a free-standing (-101) slab of monoclinic (P21/c) Hf$_{0.5}$Zr$_{0.5}$O$_{2}$ with 8 cation layers (35 Å² in-plane cell with alternate Hf and Zr layers, 1 O replaced by 1 × 2 F at each of the two surfaces) was studied in one-shot HSE06 on r2SCAN+rVV10 orbitals and geometries (remark: not checked against measurements; the k-mesh can miss a band edge), where its ionization energy averaged over both surfaces equals 9.41 eV, its mean electron affinity of the two faces equals 3.79 eV and its calculated E$_{g}$ (counting any surface states) equals 5.6 eV. NH3 adsorbed on clean Mo(110) (1.12 nm² periodic slab, gas held at 10 Pa) was studied in transition-state theory on rev-vdW-DF2//r2SCAN+rVV10 (remark: this method missed its lab check on desorption), where its log10(θ) at adsorption-desorption equilibrium for the intact molecule, 250 °C, reactions ignored equals -0.9. Within harmonic transition-state theory on r2SCAN+rVV10//rev-vdW-DF2, MoI$_{3}$(ads) → MoI$_{2}$(ads) + I(ads) on Si-terminated Mo$_{3}$Si(110) (remark: the same calculation in rev-vdW-DF2 missed its lab check on barriers) is found to have a log10 k$_{f}$(200 °C) in s⁻¹ of 9.2, a log10 k$_{f}$(300 °C) in s⁻¹ of 9.7, a log10 k$_{f}$(400 °C) in s⁻¹ of 10.1 and a lg(k$_{rev}$/s⁻¹) at 300 °C, site-normalised, unit coverages of 10.8. Within transition-state theory on r2SCAN+rVV10 (no better than guessing on published processes), the initial uptake of dichlorobis(cyclopentadienyl)hafnium after the inhibitor (dimethylamino)trimethylsilane (100 Pa; a layer with a one-molecule gap in each cell wherever it stays) on clean (111) surface of copper in comparison with amorphous SiO$_{2}$ bearing 4.1 OH per square nanometer (precursor supplied at 10 Pa) (remark: this method missed its lab check on sticking probabilities; first steps on ideal surfaces, not a film's selectivity; one patch of a glass that a learned potential made; the limits are for a further step that takes 1 s or no time; the reference surface relaxed to a lower form; the slab has a lower form; this approach missed its lab check on selectivity; uptake on Cu(111) may be too high; uptake on SiO2 may be too high) is found to have a lower bound on the orders of magnitude by which uptake is faster on Cu(111) than on SiO$_{2}$ at 150 °C of 11.3, a lower bound on the orders of magnitude by which uptake is faster on Cu(111) than on SiO$_{2}$ at 250 °C of 7.2, an upper bound of log_10(r_Cu(111)/r_SiO$_{2}$), r = uptake rate, at 150 °C of 14.5 and an upper bound of log_10(r_Cu(111)/r_SiO$_{2}$), r = uptake rate, at 250 °C of 12.5. Within r2SCAN+rVV10, antipolar orthorhombic (Pbca) HfO2 with Nd on 12.5% of the cation sites and compensating vacancies on 3.12% of the O sites (stress-free, one quasi-random Hf28Nd4O62 cell) is found to have a cell volume normalized per cation site of 34.14 Å^3. Within DFT-r2SCAN, an O atom (bonded to 1 In and 3 Zn; 2.70 Å from the defect) at an O vacancy holding one H (charge -1; as H on metal; the missing O was bonded to 1 In and 3 Zn; nearest metals Zn at 1.5 Å, Zn at 1.8 Å, In at 2.0 Å, Zn at 2.5 Å and Zn at 3.1 Å) in amorphous In-Zn oxide (In:Zn = 1:3) (remark: such values missed their lab check; a learned potential made the glass; it may ionize in a larger cell; metals trap two of the electrons, and in HSE06 such forms are almost never as stable as charge +1) is found to have an oxygen-17 quadrupolar coupling C_Q of 2.28 MHz and an asymmetry parameter η of the electric field gradient tensor of 0.74. C on O's site next to C on O's site in β-Ga2O3 in C2/m (in its lowest form at each charge) was studied in DFT-HSE06 (remark: the supercell may bias an open shell's anisotropy; a charge isn't stable at this strain; not checked against measurements), where its defect level E(+2/+1) − E$_{v}$, (001) biaxial strain of +2% equals 2.759 eV. Within r2SCAN+rVV10, a cluster of 6 Sb atoms on the bare GaN(10-10) surface (most stable cluster geometry obtained, surface reaction not included) (remark: this method missed its lab check; a larger cell may hold a lower, longer shape) is found to have an energy gain per atom on clustering of isolated adatoms (positive if clustering is favorable) of 0.92 eV, an adatom detachment energy (one atom, final state an isolated adatom) of 0.65 eV, a binding energy per atom relative to free atoms (positive = bound) of 3.29 eV, a reaction energy for dissociation into adsorbed fragments of 4 and 2 atoms of 0.30 eV and a reaction energy for dissociation into adsorbed fragments of 3 and 3 atoms of 1.61 eV. the gas-phase dissociative ionization e⁻ + CH2=NH → HCNH + H⁺ + 2 e⁻ (parent molecule: methanimine) was studied in CCSD(T)//ωB97X-D3(BJ), where its thermochemical threshold at 0 K equals 17.67 eV. Within ωB97M-V/SMD//B3LYP-D4, aqueous Ga-O scission with HF as the etching species (GaF$_{2}$(H$_{2}$O)-OGa(OH)$_{2}$(H$_{2}$O) cluster for Ga$_{2}$O$_{3}$) (pathway with the entering group first bound to the metal, at 1 M etchant with 3 more explicit waters) (remark: this method missed its lab check; includes the metal's uptake of water; the metal may hold too few waters; forms with a further bridge, which can be much lower, were left out) is found to have an E$_{elec}$(RC) rel. to isolated reactants of -86.2 kJ/mol, a ΔE$_{elec}$ of TS1 (Ga–F formation, H transfer) vs. separated reactants of -72.2 kJ/mol, an electronic energy of the intermediate (bond intact, new non-water ligand on the metal) relative to separated reactants of -104.0 kJ/mol, an electronic energy of the second transition state (Ga–O bond breaking) with respect to the isolated reactants of -82.2 kJ/mol and a ΔE$_{elec}$ of the product complex vs. separated reactants of -96.4 kJ/mol. Within r2SCAN-D4//ωB97X-D3(BJ), the gas-phase dissociative electron attachment e⁻ + Al(vinyl)3 → Al(vinyl)2⁻ + C2H3 (remark: not checked against measurements) is found to have a thermochemical threshold at 0 K of 2.68 eV. Within DFT-r2SCAN, an O atom (bonded to 3 In; to 4 In without the defect; 3.58 Å from the defect) at an O vacancy holding one H (charge -1; as H on metal; the missing O was bonded to 3 In and 1 Zn; nearest metals In at 1.9 Å, Zn at 2.3 Å, In at 2.3 Å, In at 2.5 Å and In at 3.7 Å) in a-InGaZnO (In:Ga:Zn = 5:1:3) (remark: not checked against measurements; a learned potential made the glass; it may ionize in a larger cell; metals trap two of the electrons, and in HSE06 such forms are almost never as stable as charge +1; without the cell's charged background, about 0.2 eV higher per unit of positive charge; with the core hole its sign may differ) is found to have an O 1s binding energy shift without final-state effects, relative to the O average in the defect-free film of -0.15 eV and an initial-state O 1s core-level shift (CLS) from the same atom's binding energy in the pristine structure of -0.21 eV. A $\mathrm{Ge_{N}}$ center in beta-silicon nitride (charge -2, spin 1/2, on the N site with 3 Si at a mean 1.74 Å, about Cs symmetry, nucleus: Si with 4 N at 1.72 to 1.74 Å, 4.54 Å from the atom with the most spin) was studied in PBEsol on HSE06 geometries (remark: this charge is never the stable one), where its atomic spin population (Voronoi partitioning) equals 0.020 electrons. perovskite KTaO3 ((001) film at +3% biaxial strain, space group Amm2, pseudocubic axes a ≤ b) was studied in DFT (LDA) (remark: not checked against measurements; the cell is polar, so this may be a frozen ferroelectric's response; the soft mode is very sensitive to the pseudopotentials), where its ionic polarisation using formal charges equals 24.8 μC/cm². An O atom (bonded to 2 In and 1 Ga; 3.05 Å from the defect) at interstitial H (charge -1; as H on metal; nearest metals In at 1.8 Å, In at 2.0 Å, In at 3.3 Å, Zn at 3.4 Å and Ga at 3.4 Å) in a-InGaZnO$_{4}$ (low density, 5.53 g/cc) was studied in HSE06 on r2SCAN geometries (remark: such values missed their lab check; a learned potential made the glass; usually not the lowest form at this charge), where its oxygen-17 quadrupolar coupling C_Q equals 2.77 MHz. Within HSE06-D3(BJ)//r2SCAN+rVV10, the reaction Cl* + H* → HCl(g) (recombinative desorption) with one atom from each of two neighbouring top atoms that aren't dimerised (SiH-Cl and SiH-H) on H-terminated Ge(001)-(2×1) with one monolayer of Si on top, bare only at the reaction site (slab model with a 2.56 nm² lateral cell) (remark: not checked against measurements) is found to have a reaction energy to the separated products of 1.02 eV, a surface reaction energy excluding product desorption of 0.85 eV and a desorption energy of the gaseous product of 0.17 eV. Within ωB97M-V/C-PCM//B3LYP-D4 with no outer waters and a literature proton hydration energy, the aqueous half-reaction [Co(NO3)(H2O)5]²⁺ + e⁻ ⇌ [Co(NO3)(H2O)5]⁺ (ligand, in any protonation state: nitrate) (remark: the same calculation in ωB97M-V/SMD missed its lab check) is found to have a standard electrode potential relative to the standard hydrogen electrode (SHE) of 3.13 V. Within optB88-vdW//rev-vdW-DF2, the reaction HI* + O* → OH* + I* on Al-terminated γ-TiAl(110) (remark: not checked against measurements) is found to have a reaction energy for separately adsorbed reactants and products of -0.31 eV. Within optB86b-vdW on r2SCAN geometries, Cu impurity in hafnium diboride in #191 (chemical potentials bounded by the elemental phases or spontaneous vacancy formation, competing compounds not considered) (remark: not checked against measurements; may not be converged with the cell's size; this route is in doubt) is found to have an activation energy for interstitial diffusion at equilibrium under Hf-rich conditions, referenced to the most stable site of 8.86 eV and an activation energy for interstitial diffusion at equilibrium under B-rich conditions, referenced to the most stable site of 8.15 eV. the gas-phase dissociative electron attachment e⁻ + Al(vinyl)Cl2 → AlCl2 + C2H3⁻ was studied in B2GP-PLYP-D3(BJ)//ωB97X-D3(BJ) (remark: not checked against measurements), where its thermochemical threshold at 0 K equals 3.32 eV. An In atom (neighbours O at 2.10, 2.13, 2.17, 2.17, 2.48 and 2.50 Å; nearest metal Zn at 3.10 Å; 4.75 Å from the defect) at an O vacancy (charge +1; the missing O was bonded to 2 In and 1 Zn; nearest metals Zn at 1.7 Å, In at 2.1 Å, In at 2.1 Å, Zn at 2.9 Å and Zn at 3.2 Å) in amorphous In-Zn oxide (In:Zn = 1:2) was studied in LAK on r2SCAN geometries (remark: not checked against measurements; a learned potential made the glass; the isotropic part lacks core polarization; this form is never the stable one in HSE06), where its ¹¹⁵In isotropic hyperfine coupling constant equals 65.6 MHz, its ¹¹⁵In hyperfine interaction along the principal axis of weakest coupling equals 63.3 MHz, its ¹¹⁵In HFCC (intermediate-magnitude principal component) equals 63.8 MHz and its principal ¹¹⁵In hyperfine coupling constant of greatest magnitude equals 69.6 MHz. Within DFT-r2SCAN, the Σ9 (114)[1-10] symmetric tilt grain boundary in fcc Cu (remark: this method missed its lab check; a lower structure may exist) is found to have a grain boundary energy per unit area of 0.664 J/m2 and a V$_{exc}$ per unit area of 0.12 Å. Within DD-PBE0 on HSE06 geometries, a $\mathrm{V_{O}}$-$\mathrm{V_{Hf}}$ pair in polar orthorhombic hafnium oxide in #29 (charge -1, spin 1/2, on the O site with 3 Hf at a mean 2.10 Å, about C1 symmetry, nucleus: Hf with 8 O at 2.05 to 2.71 Å, 2.71 Å from the atom with the most spin) (remark: this charge is never the stable one; the electron may be partly the host's own; the isotropic part lacks core polarization) is found to have a ¹⁷⁷Hf Fermi contact hyperfine interaction of -7.81 MHz and a dipolar ¹⁷⁷Hf hyperfine coupling constant T (A∥ = a$_{iso}$ + 2T) of -0.38 MHz. Within optB88-vdW//r2SCAN+rVV10, the reaction O-H* + APTES → O-Si(OEt)2(C3H8N)* + EtOH (APTES = (3-aminopropyl)triethoxysilane) on amorphous SiO2 with 4.1 OH per nm² (1.45 nm² cell) (remark: not checked against measurements; one patch of a glass that a learned potential made; the slab has a lower form) is found to have a final-state energy with products adsorbed, relative to reactants at infinite separation of -1.48 eV, an energy of the separated products relative to the separated reactants of -1.13 eV, a reaction energy from the separated reactants to the separated products, with the surface annealed of -1.31 eV and a desorption energy of the gaseous by-product of 0.35 eV. Within LC-ωPBE-D3(BJ)/SMD//B3LYP-D4, the HF-induced splitting of the Si–N bond in a water-solvated silicon nitride cluster (Si(NH$_{2}$)$_{2}$(OH)-NH$_{2}$) (3 additional explicit water molecules, 1 M etchant, associative mechanism) (remark: this method missed its lab check; the change with temperature is unreliable; ωB97M-V's Si-N barriers are far below those from measured etch rates) is found to have a log10 of the per-bond transition state theory rate in s⁻¹ at 80 °C in 1 M etchant of 9.4. Within DFT-PBEsol, H (interstitial) at the MoSi$_{2}$(110)∥SiC(111) coincidence interface (tetragonal MoSi$_{2}$, Si-terminated 3C-SiC) (1 solute per 0.71 nm², 4:9 surface unit cell match, twist angle 0.1°, SiC strain -2% and -2.3%) (remark: the same calculation in r2SCAN missed its lab check; an idealized interface, with no sites tried inside the SiC; includes a transfer of charge that parted faces wouldn't have) is found to have a solute-induced change in the work of separation per solute atom in the Rice-Wang model, solute on the SiC side after fracture (negative = embrittling) of -1.38 eV. Within DFT-PBEsol, Sr$_{2}$ZrO$_{4}$ (Ruddlesden-Popper) (fully relaxed, space group P42/ncm, axes of the ideal Ruddlesden-Popper cell with a ≤ b) (remark: the same calculation in PBEsol on the r2SCAN+rVV10 structure missed its lab check) is found to have an ε$_{∞}$ along a of 4.22, a high-frequency dielectric constant along b of 4.22 and an ε$_{∞}$ along c of 4.17. the reaction Ir(cyclo[CCHCHCHCH])(CO)2* → Ir(CO)2* + cyclo[CCHCHCHCH]* on Si-terminated IrSi(011) (axes b < a < c) was studied in r2SCAN+rVV10//rev-vdW-DF2 (remark: the same calculation in rev-vdW-DF2 missed its lab check), where its energy barrier for the surface reaction from the adsorbed initial state equals 0.86 eV. A $\mathrm{H_{i}}$-$\mathrm{B_{C}}$ pair in 4H-silicon carbide (4H polytype, charge -1, spin 1/2, on the quasi-cubic site of C, about Cs symmetry, nucleus: B with 1 H at 1.31 Å and 4 Si at 1.93 to 1.99 Å, part of the defect, 1.31 Å from the atom with the most spin) was studied in DFT-HSE06 (remark: this charge is never the stable one; rough, as it's sensitive to the k-mesh; in a test radical the isotropic part was over 25% off the all-electron value), where its smallest-magnitude ¹¹B A-tensor principal component equals 17.3 MHz, its ¹¹B principal hyperfine component A$_{2}$ (intermediate in magnitude) equals 20.1 MHz, its ¹¹B principal hyperfine component A$_{zz}$ (largest in magnitude) equals 27.6 MHz and its core spin-polarisation contribution to the ¹¹B Fermi contact term equals -2.05 MHz. the aqueous cleavage of the Si-N bond of Si(NHSiH3)(NH2)2-NH2 (a cluster model of silicon nitride) by acid hydrolysis with H3O⁺ (3 further explicit waters, etchant at 1 mol/L, associative path) was studied in ωB97M-V/SMD//B3LYP-D4 (remark: this method missed its lab check; ωB97M-V's Si-N barriers are far below those from measured etch rates), where its electronic part (gas phase) of the Gibbs activation barrier at 25 °C equals 26.7 kJ/mol, its continuum solvation contribution to ΔG‡ at 25 °C equals 18.2 kJ/mol, its zero-point energy contribution to the Gibbs free energy of activation at 25 °C equals -14.7 kJ/mol, its thermal enthalpy term ΔH‡_therm of the Gibbs energy of activation at 25 °C equals 3.8 kJ/mol and its −TΔS‡ at 25 °C equals -9.0 kJ/mol. Within DFT-r2SCAN, a $\mathrm{Mn_{Al}}$ center in L12 scandium trialuminide in #221 (remark: not checked against measurements) is found to have a defect relaxation volume of 1.0 Å^3, a solute local moment of 3.7 μ_B, a defect-induced change in total magnetic moment of 3.7 μ_B, a biaxial strain coefficient of the defect formation energy ((001) plane, tensile positive), lowest value over all orientations of -11 meV/%, a largest (most positive or least negative) strain derivative of the formation energy among defect orientations, (001) biaxial tension of -8 meV/% and a strain sensitivity of the defect formation energy under [100] uniaxial tensile stress, signed minimum over orientations of -5 meV/%. Within r2SCAN on r2SCAN+rVV10 geometries, a surface Si atom (bonded to N and 3 Si; 1.7 Å below the surface's top heavy atom; one of 4 alike) of Si(100)(2×1) with 0.5 ML NH$_{2}$ and 0.5 ML H paired on each dimer, with NH$_{2}$ confined to one side of the row is found to have a Bader atomic charge q(Si) in the electronic ground state of 0.88 e and a QTAIM charge of Si in the presence of the core hole, including the hole's charge of -0.32 e.